First-principles data

molybdite (molybdenum trioxide) by HSE06 => theoretical band gap 3.3 eV; vs measured: band gap 2.9 eV (direct)